Q: What does r2SCAN give for HfTaZr<sub>2</sub>Fe<sub>8</sub> (P3m1, trigonal)?
A: The theoretical band gap is 0.0 eV.

Task: estimate the PBEsol result for the hexagonal close-packed Lu (11-20) surface (5.3 Å film) (remark: doubtful: it includes the strain energy of another functional's geometry).
Answer: γ<sub>surf</sub> 1.3 J/m²

Task: estimate the PET-OMat-S (machine-learned potential) result for the zincblende AlP (110) surface (F-43m, cubic) (7.7 Å film).
Answer: γ<sub>surf</sub> 0.9 J/m²

Q: What does PBEsol give for the (110) surface of RuPt4 (I4/mmm) (3.9 Å film) (remark: doubtful: it includes the strain energy of another functional's geometry)?
A: The γ<sub>surf</sub> is 2.4 J/m².

Task: estimate the HSE06@PBE result for the β-GaAlO<sub>3</sub> (100) surface (11.5 Å film).
Answer: E<sub>vac</sub> − E<sub>CBM</sub> 2.9 eV

Q: What does PBEsol give for a slab cut parallel to the (11-20) plane of MgTe (about 9 Å thick, with S for the outermost Te)?
A: The theoretical min. direct gap is 2.703 eV.

Task: estimate the PET-OMat-S (machine-learned potential) result for the Cr<sub>3</sub>MnGaAl (110) surface (P4mm, tetragonal) (8.2 Å film).
Answer: γ<sub>surf</sub> 2.0 J/m²

Task: estimate the PW91 result for a tin dopant on a thallium site (Sn<sub>Tl</sub>) in LiTlGe (P6<sub>3</sub>mc, hexagonal) (25% Sn).
Answer: DOS near E<sub>F</sub> (about ±0.4 eV) 0.315 states/eV per atom

Q: What does LDA give for neutral interstitial hydrogen (H<sub>i</sub>) in NaCl-type ScC (54-atom cell)?
A: The DOS near E<sub>F</sub> (about ±0.4 eV) is 0.703 states/eV per atom.

Task: estimate the LDA result for the Co2Si-type Ni<sub>2</sub>Ge (001) surface (3.6 Å film) (remark: doubtful: it includes the strain energy of another functional's geometry).
Answer: γ<sub>surf</sub> 2.3 J/m²

Q: What does LDA give for RhCo (P-6m2)?
A: The theoretical band gap is 0.0 eV.

Q: What does LDA give for the ordered Sn<sub>0.5</sub>Ge<sub>0.5</sub> (11-20) surface (R-3m, rhombohedral) (6.4 Å film, hydrogen-capped)?
A: The distance between the slab's top and bottom atomic planes, not counting H is 4.507 Å and the shortest distance between non-H atoms is 2.445 Å.